compound & space group & theory & result \\
\hline
Zn5HgMg2Te8 & P3m1 & HSE06 & wavenumber of the lowest-lying optical phonon at the Brillouin zone centre (negative if imaginary) 15.93 cm^-1 \\
AuCaBa2 & P4/mmm & HSE06 & cell volume per atom 43.3 Å³/atom \\
Nb3Ir & Pm-3n & RPA@r2SCAN & heat of formation -0.45 eV/atom \\
ordered In0.5Ga0.5S & Pmn21 & LDA & orientationally averaged effective hole mass (harmonic average) 0.747 m0 \\